- Bi15AuGe16Te48 (C2): r2SCAN+rVV10 net magnetic moment μ 0.0 μB/atom
- Sr6YGa(BO3)6 (R-3): DFT-HSE06 net magnetic moment μ 0.0 μB/atom
- CuZn2AlTe4 (I-42m): HSE06+D3 net magnetic moment μ 0.0 μB/atom
- LaAu4In2 (I4/mmm): DFT-r2SCAN net magnetic moment μ 0.0 μB/atom